Relaxed structures from a DFT study of C on Si's site near the interface of SiO2 on the polar faces of 4H-SiC (model 3)

They can include metastable forms and reference structures, such as a clean host or a free molecule. Learned potentials proposed many of the starting structures, and made any amorphous part.

A periodic cell (C92H8O62Si118, charge +2), relaxed in r2SCAN:
280
Lattice="11.0972 0 0 -0.4268 11.089 0 -0.2774 0.1456 26.3739" pbc="T T T"
C 2.029 2.46 0.515
C 4.129 4.542 0.586
C 3.263 7.539 0.572
C 8.059 0.792 0.673
C 5.031 1.526 0.685
C 10.114 3.004 0.712
C 7.124 3.773 0.665
C 1.156 5.247 0.714
C 6.306 6.735 0.744
C 5.453 9.682 0.679
C 9.289 5.972 0.777
C 0.32 8.188 0.785
C 8.503 9.012 0.807
C 0.213 0.104 0.93
C 2.236 10.589 1.004
Si 3.792 2.797 1.231
Si 9.771 1.279 1.341
Si 6.755 2.035 1.31
Si 0.665 3.546 1.33
Si 8.826 4.25 1.316
Si 5.86 5.005 1.302
Si 2.865 5.765 1.264
Si 8.022 7.213 1.338
Si 5.007 7.962 1.301
Si 4.166 10.922 1.35
Si -0.128 6.458 1.371
Si 1.997 8.618 1.418
Si 7.15 10.201 1.37
Si 10.203 9.414 1.456
C 1.516 0.139 1.73
C 3.71 2.748 3.128
C 1.598 0.476 3.153
C 9.709 1.265 3.211
C 6.722 2.015 3.189
C 0.747 3.474 3.191
C 8.848 4.228 3.201
C 5.851 4.974 3.182
C 2.879 5.725 3.162
C -0.103 6.446 3.241
C 8.008 7.208 3.218
C 5.003 7.934 3.189
C 7.157 10.154 3.233
C 4.177 10.877 3.212
C 2.036 8.649 3.264
C 10.163 9.402 3.295
Si 3.324 1.017 3.822
Si 0.307 1.751 3.844
Si 8.425 2.51 3.849
Si 5.436 3.248 3.818
Si 2.456 3.993 3.813
Si 7.568 5.467 3.84
Si 4.581 6.208 3.833
Si 6.307 0.294 3.863
Si 10.552 4.719 3.86
Si 1.603 6.916 3.884
Si 9.707 7.668 3.896
Si 6.716 8.422 3.854
Si 3.749 9.152 3.877
Si 0.749 9.834 3.949
Si 8.859 10.636 3.888
C 6.296 0.284 5.738
C 3.3 1.026 5.71
C 0.334 1.756 5.724
C 8.433 2.5 5.729
C 5.434 3.24 5.704
C 2.458 3.988 5.704
C 10.571 4.719 5.739
C 7.574 5.462 5.725
C 4.582 6.204 5.719
C 6.717 8.415 5.737
C 1.606 6.937 5.758
C 9.715 7.676 5.768
C 3.736 9.158 5.751
C 0.759 9.895 5.797
C 8.861 10.63 5.76
Si 1.607 0.54 6.402
Si 9.715 1.269 6.374
Si 6.719 2.01 6.358
Si 3.73 2.755 6.352
Si 0.758 3.491 6.369
Si 8.859 4.23 6.363
Si 5.86 4.97 6.352
Si 2.886 5.706 6.377
Si -0.1 6.446 6.398
Si 8 7.185 6.379
Si 5.012 7.92 6.38
Si 2.041 8.654 6.416
Si 10.134 9.399 6.419
Si 7.148 10.134 6.383
Si 4.16 10.884 6.373
C 9.72 1.267 8.241
C 6.719 2.007 8.226
C 3.729 2.753 8.228
C 8.87 4.235 8.232
C 5.86 4.971 8.227
C 4.155 10.882 8.247
C 1.603 0.54 8.282
C 0.759 3.493 8.252
C 2.88 5.707 8.256
C -0.093 6.458 8.274
C 8.01 7.189 8.25
C 5.006 7.92 8.255
C 2.03 8.662 8.29
C 10.144 9.405 8.296
C 7.154 10.127 8.255
Si 7.154 3.741 8.841
Si 8.009 0.77 8.864
Si 5 1.524 8.872
Si 2.038 2.267 8.918
Si 10.146 2.99 8.876
Si 4.15 4.471 8.886
Si 1.178 5.22 8.913
Si 9.296 5.965 8.89
Si 6.304 6.698 8.876
Si 3.304 7.423 8.927
Si 8.44 8.901 8.929
Si 5.439 9.646 8.887
Si 2.455 10.389 8.919
Si 10.561 11.133 8.934
Si 0.326 8.18 8.953
C 8.003 0.759 10.729
C 4.992 1.523 10.749
C 10.147 2.98 10.748
C 7.159 3.743 10.696
C 6.314 6.702 10.746
C 2.042 2.276 10.819
C 4.143 4.475 10.773
C 1.173 5.227 10.806
C 9.315 5.971 10.767
C 3.295 7.42 10.828
C 8.453 8.893 10.834
C 5.438 9.639 10.765
C 2.452 10.394 10.806
C 10.554 11.141 10.836
C 0.334 8.197 10.864
Si 6.719 2.01 11.288
Si 8.878 4.234 11.318
Si 5.871 4.973 11.314
Si 1.604 0.548 11.445
Si 9.665 1.281 11.433
Si 0.737 3.503 11.417
Si 8.02 7.147 11.447
Si 5.02 7.907 11.399
Si 7.151 10.127 11.394
Si 4.169 10.88 11.398
Si 3.758 2.767 11.472
Si 2.87 5.688 11.48
Si -0.088 6.465 11.471
Si 2.047 8.686 11.499
Si 10.148 9.426 11.524
C 6.715 1.99 13.094
C 8.905 4.246 13.136
C 5.854 4.979 13.126
C 1.605 0.581 13.324
C 0.708 3.51 13.293
C 5.026 7.874 13.268
C 7.139 10.103 13.264
C 4.19 10.877 13.276
C 9.613 1.291 13.353
C 3.79 2.774 13.445
C 2.865 5.668 13.433
C -0.063 6.479 13.385
C 8.026 7.103 13.368
C 2.08 8.715 13.429
C 10.155 9.453 13.482
Si 6.323 0.327 13.781
Si 0.238 1.788 13.85
Si 3.36 1.019 13.922
Si 8.282 2.646 13.866
Si 5.646 3.293 13.895
Si 10.513 4.752 13.895
Si 7.535 5.257 13.889
Si 4.632 6.131 13.872
Si 6.738 8.346 13.853
Si 2.387 3.907 14.047
Si 1.652 6.988 14.039
Si 9.715 7.676 14.024
Si 3.854 9.155 13.971
Si 8.777 10.653 14.006
Si 0.809 9.986 14.078
C 7.162 3.72 15.113
O 6.451 0.554 15.395
O 3.427 0.846 15.543
O 0.09 1.862 15.461
O 10.21 4.824 15.524
O 4.854 5.928 15.482
H 9.703 7.643 15.506
O 6.7 8.248 15.477
O 4.222 9.141 15.602
O 8.457 10.67 15.638
O 2.049 3.632 15.677
O 1.783 7.184 15.673
O 1.026 10.237 15.721
H 7.167 3.714 16.199
Si 1.015 2.642 16.53
Si 5.544 8.741 16.504
Si 7.111 11.095 16.463
Si 2.409 0.166 16.602
Si 10.516 4.88 17.11
Si 4.713 6.036 17.081
Si 1.873 6.746 17.23
O 1.708 1.441 17.345
O 6.295 9.947 17.289
O 7.922 1.19 17.477
O 0.008 3.428 17.523
O 0.585 5.88 17.51
O 3.178 5.851 17.497
O 5.203 7.527 17.515
O 5.528 4.861 17.813
O 2.749 10.541 17.82
O 9.325 5.484 18.038
O 1.849 7.857 18.409
Si 7.627 1.659 18.97
O 7.062 3.17 19.03
Si 5.752 4.101 19.217
Si 9.642 6.279 19.442
O 10.524 7.657 19.419
Si 2.605 10.539 19.43
O 6.566 0.67 19.717
O 4.494 3.177 19.655
Si 0.926 8.228 19.698
O 9.024 1.599 19.801
O 1.179 9.836 19.84
O 3.853 9.621 19.933
O 8.201 6.694 20.026
O 3.098 0.937 20.092
O 6.014 5.214 20.363
O 10.436 5.193 20.375
O 5.894 7.874 20.515
Si 3.885 2.177 20.78
Si 6.792 6.562 20.785
Si 4.796 8.937 21.046
O 1.373 7.623 21.156
Si 6.313 0.59 21.323
Si 9.078 1.704 21.4
O 5.071 1.55 21.702
O 2.956 3.04 21.791
O 9.402 3.209 21.848
Si 10.363 4.505 21.826
O 5.597 10.153 21.788
O 7.656 1.19 22.023
O 10.195 0.723 22.055
O 2.804 5.702 22.118
O 3.834 8.128 22.065
Si 2.478 7.284 22.276
O 7.127 6.42 22.378
O 0.7 4.125 22.456
Si 2.302 4.251 22.617
O 9.672 5.568 22.817
O 8.769 9.684 23.28
Si 8.274 6.028 23.426
Si 9.525 11.102 23.464
O 2.016 7.619 23.851
O 2.694 4.198 24.227
O -0.111 11.053 24.209
O 8.685 7.311 24.317
Si 8.085 8.773 24.43
O 9.087 0.862 24.532
O 7.765 4.965 24.517
O 5.278 4.135 24.602
O 6.479 8.663 24.582
O 7.182 2.461 24.664
O 3.956 9.155 24.678
O 5.974 11.143 24.683
O 4.091 6.437 24.764
Si 3.173 7.762 25.014
Si 3.923 4.849 25.079
Si 7.617 1.022 25.19
Si 6.766 3.906 25.178
Si 5.38 9.716 25.189
Si 0.787 0.396 25.658
O 1.496 1.969 25.783
O 8.605 9.47 25.802
H 4.77 1.627 25.962
H 9.837 3.156 25.987
H 0.819 5.393 25.99
H 6.051 6.874 26.023
O 1.723 10.63 25.986
H 9.045 6.134 26.062
H 0.034 8.329 26.063

A periodic cell (C92H8O62Si118, charge -1, net moment 1 μB), relaxed in r2SCAN:
280
Lattice="11.0972 0 0 -0.4268 11.089 0 -0.2774 0.1456 26.3739" pbc="T T T"
C 4.075 4.486 0.624
C 3.23 7.533 0.581
C 8.021 0.796 0.677
C 5.024 1.553 0.725
C 10.115 3.015 0.716
C 7.117 3.778 0.68
C 1.144 5.185 0.736
C 5.439 9.675 0.678
C 0.189 0.116 0.834
C 9.274 5.983 0.779
C 6.279 6.724 0.755
C 0.298 8.177 0.77
C 8.475 9.016 0.822
C 2.259 10.621 0.898
C 1.959 2.045 1.078
Si 9.79 1.261 1.257
Si 6.739 2.039 1.312
Si 3.696 2.73 1.301
Si 0.718 3.442 1.332
Si 8.837 4.253 1.3
Si 5.825 4.987 1.301
Si 2.835 5.76 1.261
Si -0.12 6.453 1.344
Si 8.007 7.228 1.333
Si 4.978 7.965 1.289
Si 1.971 8.744 1.333
Si 4.128 10.938 1.308
Si 10.222 9.478 1.402
Si 7.13 10.206 1.369
C 1.61 0.572 1.545
C 1.603 0.554 3.149
C 9.715 1.286 3.187
C 6.721 2.039 3.206
C 3.739 2.787 3.209
C 0.728 3.518 3.231
C 8.844 4.251 3.204
C 5.847 4.995 3.195
C 2.868 5.747 3.173
C -0.111 6.471 3.235
C 8 7.229 3.224
C 4.991 7.954 3.191
C 2.024 8.689 3.226
C 7.141 10.178 3.244
C 4.162 10.908 3.208
C 10.155 9.432 3.276
Si 6.289 0.317 3.848
Si 3.303 1.055 3.824
Si 0.318 1.783 3.83
Si 8.436 2.521 3.823
Si 5.441 3.272 3.832
Si 2.446 4.015 3.82
Si 10.552 4.749 3.847
Si 7.566 5.488 3.824
Si 4.57 6.229 3.821
Si 1.595 6.967 3.844
Si 6.707 8.445 3.837
Si 3.726 9.186 3.841
Si 9.713 7.707 3.861
Si 0.757 9.928 3.863
Si 8.863 10.665 3.853
C 6.29 0.308 5.743
C 3.299 1.05 5.731
C 0.327 1.782 5.736
C 8.434 2.522 5.729
C 5.441 3.267 5.729
C 2.453 4.016 5.726
C 10.563 4.75 5.747
C 7.57 5.485 5.728
C 4.578 6.226 5.724
C 1.601 6.968 5.746
C 6.711 8.437 5.737
C 3.73 9.182 5.742
C 9.712 7.704 5.758
C 0.756 9.93 5.764
C 8.856 10.657 5.751
Si 6.722 2.033 6.347
Si 3.729 2.779 6.345
Si 8.857 4.253 6.347
Si 5.86 4.995 6.345
Si 1.601 0.562 6.382
Si 9.715 1.291 6.356
Si 0.75 3.515 6.357
Si 2.877 5.736 6.361
Si -0.103 6.475 6.374
Si 8.001 7.211 6.356
Si 5.004 7.947 6.36
Si 2.028 8.689 6.379
Si 10.14 9.43 6.38
Si 7.146 10.159 6.36
Si 4.154 10.906 6.359
C 9.716 1.288 8.242
C 6.719 2.026 8.232
C 3.728 2.776 8.237
C 8.866 4.255 8.234
C 5.858 4.995 8.234
C 8.009 7.211 8.246
C 1.6 0.56 8.284
C 0.755 3.515 8.257
C 2.876 5.732 8.258
C -0.095 6.482 8.27
C 5.003 7.943 8.254
C 2.026 8.686 8.28
C 10.144 9.428 8.284
C 7.152 10.148 8.252
C 4.154 10.902 8.251
Si 7.152 3.761 8.832
Si 10.986 0.064 8.917
Si 8.008 0.789 8.854
Si 4.999 1.543 8.863
Si 2.035 2.288 8.905
Si 10.143 3.009 8.864
Si 4.147 4.495 8.876
Si 1.174 5.243 8.9
Si 9.295 5.986 8.873
Si 6.303 6.721 8.863
Si 3.299 7.448 8.91
Si 0.325 8.204 8.932
Si 8.441 8.924 8.908
Si 5.439 9.667 8.875
Si 2.452 10.41 8.905
C 8.001 0.775 10.73
C 10.145 2.997 10.748
C 7.158 3.76 10.698
C 6.314 6.721 10.744
C 10.981 0.07 10.835
C 4.991 1.539 10.752
C 2.041 2.293 10.82
C 4.142 4.493 10.775
C 1.172 5.245 10.806
C 9.315 5.989 10.762
C 3.294 7.439 10.826
C 8.453 8.912 10.828
C 5.439 9.656 10.766
C 2.453 10.411 10.807
C 0.333 8.216 10.86
Si 6.719 2.026 11.282
Si 8.877 4.251 11.307
Si 5.871 4.99 11.303
Si 1.604 0.564 11.435
Si 9.665 1.297 11.422
Si 0.736 3.52 11.408
Si 8.021 7.165 11.431
Si 5.019 7.924 11.389
Si 7.152 10.144 11.386
Si 4.17 10.897 11.392
Si 3.757 2.784 11.463
Si 2.869 5.707 11.469
Si -0.089 6.483 11.459
Si 2.047 8.703 11.489
Si 10.147 9.444 11.511
C 6.715 2.003 13.094
C 8.905 4.261 13.131
C 5.857 4.992 13.121
C 1.607 0.595 13.321
C 0.707 3.524 13.291
C 5.027 7.886 13.266
C 7.139 10.117 13.265
C 4.193 10.89 13.282
C 9.612 1.305 13.351
C 3.791 2.787 13.448
C 2.866 5.682 13.434
C -0.062 6.493 13.384
C 8.028 7.118 13.36
C 2.081 8.728 13.43
C 10.155 9.468 13.479
Si 6.327 0.342 13.787
Si 0.239 1.8 13.841
Si 6.74 8.358 13.845
Si 3.361 1.029 13.922
Si 8.284 2.661 13.86
Si 5.648 3.307 13.89
Si 10.512 4.766 13.89
Si 7.536 5.272 13.88
Si 4.634 6.141 13.867
Si 2.387 3.92 14.042
Si 1.653 7.001 14.038
Si 9.716 7.69 14.016
Si 3.856 9.165 13.97
Si 8.777 10.667 14.004
Si 0.808 10 14.071
C 7.165 3.736 15.109
O 6.465 0.572 15.404
O 3.425 0.846 15.546
O 0.094 1.864 15.454
O 10.206 4.828 15.52
O 4.861 5.925 15.478
H 9.7 7.657 15.499
O 6.707 8.248 15.47
O 4.229 9.14 15.603
O 8.46 10.681 15.64
O 2.047 3.637 15.676
O 1.789 7.193 15.675
O 1.019 10.247 15.717
H 7.171 3.727 16.195
Si 1.013 2.645 16.525
Si 5.553 8.734 16.501
Si 7.119 11.107 16.479
Si 2.406 0.166 16.606
Si 10.512 4.878 17.11
Si 4.73 6.016 17.081
Si 1.88 6.741 17.23
O 1.707 1.447 17.341
O 6.298 9.944 17.281
O 7.941 1.172 17.516
O -0.005 3.419 17.513
O 0.606 5.853 17.489
O 3.191 5.85 17.489
O 5.226 7.51 17.505
O 5.53 4.822 17.798
O 2.729 10.529 17.821
O 9.33 5.487 18.033
O 1.841 7.84 18.411
Si 7.661 1.628 19.031
O 7.087 3.147 19.039
Si 5.765 4.065 19.216
O 10.531 7.612 19.428
Si 2.599 10.512 19.442
Si 9.623 6.25 19.47
O 4.505 3.139 19.64
O 6.562 0.652 19.731
Si 0.929 8.191 19.724
O 1.176 9.803 19.843
O 9.047 1.53 19.855
O 3.845 9.584 19.916
O 8.172 6.692 19.999
O 3.1 0.915 20.082
O 6 5.206 20.331
O 10.37 5.139 20.39
O 5.873 7.858 20.496
Si 3.882 2.156 20.79
Si 6.774 6.55 20.788
Si 4.782 8.916 21.056
O 1.39 7.566 21.152
Si 6.322 0.575 21.352
Si 9.141 1.579 21.484
O 5.067 1.535 21.702
O 2.94 3.029 21.763
O 5.566 10.138 21.781
O 9.444 3.117 21.87
Si 10.329 4.452 21.863
O 7.649 1.185 22.028
O 10.23 0.578 22.087
O 2.833 5.661 22.125
O 3.821 8.101 22.056
Si 2.482 7.235 22.305
O 0.701 4.166 22.437
O 7.094 6.383 22.362
Si 2.294 4.219 22.642
O 9.608 5.524 22.818
O 8.579 9.789 23.225
Si 8.235 6.043 23.452
Si 9.701 11.078 23.633
O 2.005 7.568 23.852
O 2.678 4.143 24.236
O 0.274 1.24 24.324
O 8.63 7.355 24.275
Si 8.018 8.84 24.369
O 8.988 0.788 24.522
O 7.709 4.981 24.529
O 6.395 8.647 24.519
O -0.399 10.01 24.492
O 5.247 4.116 24.628
O 7.145 2.452 24.669
O 3.904 9.124 24.685
O 5.867 11.156 24.691
O 4.043 6.387 24.788
Si 3.144 7.729 25.047
Si 3.883 4.8 25.128
Si 7.569 0.989 25.183
Si 6.741 3.89 25.199
Si 5.336 9.701 25.182
Si 0.216 11.228 25.425
O 8.421 9.479 25.806
O 1.79 10.922 25.846
H 4.723 1.68 26.001
H 9.892 3.15 25.99
H 0.818 5.336 26.01
H 6.031 6.873 26.034
H -0.023 8.362 26.045
H 9.027 6.158 26.063

A periodic cell (C92H8O62Si118, charge +2), relaxed in HSE06:
280
Lattice="11.0972 0 0 -0.4268 11.089 0 -0.2774 0.1456 26.3739" pbc="T T T"
C 4.07 4.436 0.614
C 3.294 7.46 0.569
C 2.659 10.186 0.608
C 8.038 0.785 0.684
C 5.014 1.517 0.705
C 7.121 3.755 0.681
C 5.56 9.618 0.679
C 10.122 3.009 0.754
C 1.152 5.185 0.751
C 9.284 5.959 0.788
C 6.309 6.689 0.759
C 0.314 8.165 0.776
C 8.554 8.991 0.819
C 1.873 1.954 0.948
C 0.203 0.107 0.959
Si 9.721 1.301 1.347
Si 6.734 2.037 1.328
Si 3.698 2.709 1.324
Si 8.819 4.25 1.342
Si 5.829 4.96 1.314
Si 2.86 5.711 1.281
Si 5.027 7.922 1.31
Si 4.309 10.875 1.3
Si 0.664 3.523 1.431
Si -0.13 6.435 1.377
Si 8.027 7.202 1.357
Si 2.001 8.568 1.366
Si 7.207 10.175 1.382
Si 10.242 9.434 1.487
C 1.28 0.833 1.731
C 1.56 0.594 3.146
C 9.7 1.288 3.223
C 6.709 2.027 3.203
C 3.714 2.78 3.19
C 8.836 4.244 3.223
C 5.841 4.982 3.195
C 2.868 5.743 3.177
C -0.114 6.469 3.247
C 8.003 7.22 3.232
C 4.998 7.943 3.192
C 2.024 8.693 3.221
C 7.153 10.166 3.241
C 4.149 10.891 3.175
C 0.722 3.522 3.268
C 10.15 9.423 3.313
Si 3.304 1.065 3.825
Si 5.43 3.266 3.843
Si 4.572 6.22 3.842
Si 6.29 0.306 3.859
Si 0.26 1.83 3.918
Si 8.407 2.526 3.865
Si 2.446 4.024 3.857
Si 10.533 4.761 3.893
Si 7.555 5.483 3.85
Si 1.59 6.956 3.875
Si 9.704 7.691 3.903
Si 6.71 8.434 3.86
Si 3.735 9.17 3.854
Si 0.74 9.923 3.89
Si 8.851 10.656 3.901
C 6.282 0.3 5.733
C 3.29 1.043 5.71
C 8.422 2.52 5.741
C 5.428 3.26 5.721
C 2.448 4.014 5.733
C 7.562 5.482 5.732
C 4.573 6.222 5.723
C 6.708 8.433 5.738
C 3.726 9.178 5.732
C 0.314 1.786 5.769
C 10.556 4.751 5.762
C 1.597 6.967 5.75
C 9.707 7.7 5.772
C 0.755 9.933 5.761
C 8.851 10.655 5.767
Si 1.599 0.559 6.406
Si 9.696 1.289 6.392
Si 6.707 2.027 6.363
Si 3.723 2.774 6.36
Si 0.746 3.525 6.393
Si 8.846 4.253 6.373
Si 5.851 4.99 6.36
Si 2.876 5.736 6.383
Si -0.107 6.476 6.403
Si 7.993 7.206 6.379
Si 5.001 7.941 6.374
Si 2.028 8.687 6.397
Si 10.136 9.426 6.406
Si 7.137 10.152 6.381
Si 4.147 10.9 6.368
C 6.71 2.022 8.227
C 3.72 2.771 8.231
C 8.86 4.255 8.237
C 5.851 4.991 8.229
C 8.003 7.209 8.246
C 4.997 7.94 8.248
C 4.147 10.899 8.24
C 1.595 0.559 8.282
C 9.709 1.287 8.251
C 0.75 3.516 8.265
C 2.87 5.731 8.257
C -0.098 6.482 8.275
C 2.022 8.685 8.276
C 10.141 9.427 8.285
C 7.146 10.146 8.251
Si 7.145 3.758 8.838
Si 10.981 0.063 8.931
Si 7.999 0.787 8.864
Si 4.991 1.54 8.869
Si 2.031 2.287 8.919
Si 10.136 3.009 8.879
Si 4.14 4.492 8.884
Si 1.171 5.245 8.916
Si 9.29 5.986 8.886
Si 6.296 6.719 8.869
Si 3.294 7.447 8.92
Si 0.321 8.204 8.947
Si 8.436 8.921 8.919
Si 5.431 9.664 8.88
Si 2.447 10.408 8.914
C 7.996 0.774 10.724
C 4.984 1.538 10.742
C 10.141 2.996 10.745
C 7.154 3.759 10.689
C 6.308 6.721 10.735
C 10.975 0.071 10.83
C 2.037 2.293 10.815
C 4.135 4.492 10.767
C 1.168 5.246 10.803
C 9.311 5.989 10.758
C 3.288 7.439 10.819
C 8.45 8.91 10.821
C 5.432 9.655 10.755
C 2.447 10.411 10.799
C 0.33 8.216 10.855
Si 6.713 2.025 11.275
Si 8.873 4.252 11.306
Si 5.865 4.99 11.297
Si 1.599 0.565 11.435
Si 9.658 1.298 11.426
Si 0.731 3.521 11.409
Si 8.015 7.163 11.432
Si 5.014 7.923 11.385
Si 7.146 10.142 11.38
Si 4.164 10.896 11.388
Si 3.753 2.783 11.466
Si 2.865 5.707 11.473
Si -0.093 6.485 11.462
Si 2.042 8.703 11.491
Si 10.143 9.444 11.513
C 6.71 2.002 13.078
C 8.904 4.263 13.121
C 5.85 4.994 13.105
C 7.136 10.115 13.247
C 1.602 0.598 13.31
C 9.604 1.309 13.343
C 0.703 3.527 13.281
C 8.023 7.113 13.348
C 5.022 7.885 13.252
C 4.187 10.89 13.265
C 3.791 2.789 13.434
C 2.861 5.683 13.423
C -0.065 6.497 13.374
C 2.078 8.731 13.419
C 10.152 9.469 13.463
Si 6.323 0.34 13.765
Si 0.234 1.805 13.834
Si 8.275 2.663 13.845
Si 6.736 8.357 13.83
Si 3.357 1.032 13.909
Si 5.645 3.308 13.873
Si 10.51 4.77 13.883
Si 7.53 5.27 13.865
Si 4.63 6.142 13.857
Si 2.385 3.92 14.03
Si 1.649 7.005 14.03
Si 9.709 7.692 14.004
Si 3.854 9.167 13.957
Si 8.774 10.667 13.986
Si 0.805 10.003 14.061
C 7.157 3.737 15.084
O 6.461 0.565 15.376
O 0.088 1.877 15.443
O 3.421 0.851 15.528
O 10.21 4.844 15.511
O 4.861 5.924 15.463
H 9.69 7.665 15.484
O 6.707 8.251 15.45
O 4.233 9.143 15.582
O 8.459 10.672 15.616
O 2.048 3.64 15.656
O 1.784 7.199 15.663
O 1.017 10.254 15.701
H 7.16 3.731 16.168
Si 7.116 11.094 16.439
Si 1.015 2.654 16.507
Si 5.554 8.738 16.477
Si 2.399 0.177 16.584
Si 10.526 4.894 17.095
Si 4.725 6.033 17.062
Si 1.882 6.756 17.218
O 1.705 1.455 17.323
O 6.3 9.945 17.259
O 7.93 1.178 17.462
O 0.012 3.441 17.5
O 0.599 5.886 17.493
O 3.19 5.865 17.476
O 5.222 7.522 17.485
O 5.53 4.855 17.801
O 2.725 10.547 17.806
O 9.345 5.494 18.034
O 1.857 7.851 18.411
Si 7.639 1.638 18.956
O 7.08 3.152 19.012
Si 5.775 4.09 19.199
Si 9.643 6.294 19.435
O 10.541 7.657 19.424
Si 2.605 10.536 19.416
O 4.519 3.172 19.648
O 6.57 0.661 19.699
Si 0.941 8.222 19.702
O 9.034 1.537 19.787
O 1.189 9.829 19.843
O 3.851 9.612 19.914
O 8.197 6.736 19.978
O 3.113 0.932 20.076
O 6.054 5.203 20.339
O 10.391 5.214 20.403
O 5.881 7.858 20.494
Si 3.903 2.169 20.765
Si 6.806 6.566 20.756
Si 4.793 8.927 21.023
O 1.388 7.619 21.161
Si 6.322 0.574 21.302
Si 9.099 1.645 21.385
O 5.087 1.539 21.684
O 2.971 3.028 21.771
O 9.432 3.15 21.801
Si 10.354 4.466 21.822
O 5.597 10.139 21.761
O 7.672 1.149 22.005
O 10.212 0.681 22.074
O 2.814 5.682 22.108
O 3.841 8.121 22.052
O 7.165 6.427 22.341
Si 2.498 7.263 22.269
O 0.709 4.11 22.41
Si 2.304 4.229 22.597
O 9.64 5.444 22.878
O 8.831 9.636 23.295
Si 8.255 5.996 23.428
Si 9.552 11.065 23.486
O 2.071 7.576 23.858
O 2.668 4.157 24.206
O 8.726 7.267 24.307
O -0.096 11.012 24.261
Si 8.141 8.731 24.44
O 9.091 0.806 24.546
O 7.635 5.004 24.524
O 6.535 8.636 24.56
O 7.246 2.457 24.674
O 5.225 3.981 24.657
O 4.015 9.072 24.719
O 5.983 11.119 24.7
O 4.119 6.327 24.786
Si 3.231 7.668 25.018
Si 3.886 4.743 25.105
Si 7.626 1.003 25.197
Si 6.738 3.87 25.195
Si 5.442 9.666 25.192
Si 0.779 0.426 25.694
O 8.634 9.421 25.821
O 1.318 1.965 25.933
O 1.899 10.782 25.893
H 4.74 1.677 25.982
H 9.878 3.188 26.032
H 0.809 5.298 26.03
H 6.056 6.836 26.039
H 9.027 6.123 26.073
H -0.01 8.318 26.055
